[PBEsol on HSE06 geometries] ZB gallium arsenide, zinc–vacancy defect pair (Zn_Ga–Va_As), charge -1, spin 1/2, about Cs symmetry, nucleus: Ga with 4 As at 2.45 to 2.46 Å, 4.15 Å from the atom with the most spin (remark: this charge is never the stable one; the isotropic part lacks core polarization): isotropic hf interaction constant a of ⁶⁹Ga = 131 MHz, axial hyperfine coupling constant b of ⁶⁹Ga (with A∥ = a + 2b) = 4.87 MHz
[DFT (r2SCAN)] OsAl (Pm3̄m), ruthenium diffusing by the vacancy mechanism, on Al's site, paired with a vacancy of Al (remark: not checked against measurements; an upper bound; activation energies built on it missed their lab check): activation energy for migration in three dimensions = 4.49 eV, energy of the highest solute–vacancy exchange transition state above the lowest-energy solute–vacancy pair = 2.11 eV
[RPBE//rev-vdW-DF2] the reaction NH3* → NH2* + H* on Ru(10-15) precovered with 1.8 (Cp) per nm², 1.69 nm² cell: activation energy from the adsorbed reactant = 1.01 eV, ETS − E(separately adsorbed products) = 1.71 eV
[RPBE ΔSCF on r2SCAN+rVV10 geometries] bare NiSi(010), in the setting Pnma, whose b is the shortest axis, surface Si atom (bonded to 6 Ni, and to Nb of the adsorbate; 1.5 Å below the adsorbate-free surface's top heavy atom) beside reacted NbCl5 (split into Cl3Nb (on Ni and Si), Cl (on Si) and Cl (on Ni and Si)), coverage 0.89 per nm² (remark: its lab check passed, but had no case like this; the thin slab distorts; the surface is metastable, as it has a lower form; other products may be lower): Si 2p3/2 core-level binding energy (CLBE, Fermi-level reference, aligned to one measured peak) = 99.41 eV, Si 2p3/2 chemical shift referenced to the substrate's own Si 2p3/2 line = -0.27 eV